First-principles data

Formula & Symmetry & System & Functional & Calculated minimum direct band gap [eV] \\
\hline
AlBiS2 & R-3m & (11-20) surface, 7.0 Å film & r2SCAN & 0.610 \\
orthorhombic CsPbBr₃ (caesium lead bromide) & Cmcm & (100) face, 4.5 Å slab & PBEsol & 3.018 \\